DFT results

Q: What does DFT (r2SCAN) give for LaPt4Zn2Al (R-3m, no. 166)?
A: The formation energy is -0.90 eV per atom.

Q: What does DFT (PBEsol) give for Sc2Rh4ZnAgB (I4mm, no. 107)?
A: The formation energy is -0.66 eV per atom.

Q: What does MS0 give for Hf2PdSi2 (Immm) (remark: doubtful: it includes the strain energy of another functional's geometry)?
A: The formation energy is -0.79 eV per atom.

Task: estimate the DFT-LDA result for Mg9Si5 (P63/m) (remark: doubtful: it includes the strain energy of another functional's geometry).
Answer: formation energy -0.14 eV per atom